First-principles data

Zn2SnSe4 (I-4)
functional: r2SCAN
magnetization M: 0.0 μB per atom

monoclinic sodium thallium sulfide (NaTlS3) (Cm, no. 8)
functional: G0W0 from r2SCAN
calculated direct–fundamental quasiparticle gap difference (G₀W₀, electron–hole interaction neglected): 0.21 eV

sodalite-type Ca4Al6O13
functional: r2SCAN, harmonic
lowest zone-centre optical mode frequency calculated with r2SCAN (negative if imaginary): 68 cm⁻¹
r2SCAN maximum zone-center phonon frequency without the nonanalytic correction: 868 cm⁻¹
r2SCAN frequency of the softest cell-doubling mode (imaginary shown as negative): 75 cm⁻¹
wavenumber of the largest imaginary mode at the r²SCAN level (written as negative, 0 if absent): 0 cm⁻¹
maximum phonon energy ħω_max (r²SCAN): 907 cm⁻¹
average phonon frequency ⟨ω⟩ calculated with r2SCAN: 431 cm⁻¹

hexagonal intermetallic Zr5CdPb3(11-22) surface (P63/mcm, no. 193)
functional: r2SCAN
WF: 3.9 eV

triclinic NiV2Te2O10 (P-1, no. 2)
functional: r2SCAN+U
ΔEf: -1.7 eV atom⁻¹

monoclinic lutetium zinc iron oxide (LuZnFeO4) (C2/m, no. 12)
functional: HSE06
calculated minimum direct band gap: 3.64 eV
calculated density: 7.03 g/cm³
decomposition energy ΔEd (compound minus competing phases): 17 meV/atom

orthorhombic intermetallic CoGaSn(010) surface (Pnma, no. 62)
functional: r2SCAN
surface energy: 1.0 J/m2

Ti8O13 (R-3)
functional: r2SCAN+U
compression modulus: 162 GPa

Hf3SiO8 (I-42m), (100) surface
functional: r2SCAN
surface energy: 1.5 J/m2

orthorhombic vanadium tungsten silicide (V3W3Si2) (Pmm2, no. 25)
functional: r2SCAN+rVV10
ΔEf: -0.4 eV atom⁻¹

monoclinic Pr2SnSi2S8 (Cc, no. 9)
functional: r2SCAN
calculated density: 3.71 g/cm³
decomposition energy ΔEd (compound minus competing phases): -2 meV/atom

spinel Mg2GeO4
functional: HSE06
calculated minimum direct band gap: 5.22 eV
observed: Mg2GeO4 (spinel, Fd-3m): optical gap = 5.1 eV (film, spectroscopic ellipsometry)

cubic intermetallic CaIr3 (Pm-3m, no. 221)
functional: r2SCAN
calculated density: 16.07 g/cm³
E_coh per atom: 5.82 eV atom⁻¹
total density of states (TDOS) at EF: 0.794 per eV per atom

orthorhombic β-LiAlO2
functional: G0W0 with the Bethe-Salpeter equation (from r2SCAN)
remark: estimated for the indirect exciton, with the direct one at 7.86 eV
calculated optical gap E_opt from G_0W_0 plus the Bethe-Salpeter equation: 7.64 eV

orthorhombic hafnium tantalum boride (HfTa2B4) (Immm, no. 71), (107) facet
functional: r2SCAN
WF: 4.6 eV

CaNi2Ge2 (I4/mmm)
functional: r2SCAN
compression modulus: 97 GPa